First-principles data

Within DFT-PBEsol, interstitial H at the Σ11 (113)[1-10] symmetric tilt grain boundary in L12 Al3Sc (solute coverage 0.9 atoms/nm²) (remark: not checked against measurements) is found to have a segregation energy from the same sort of site in bulk Al3Sc (negative if bound) (most stable site) of -0.67 eV.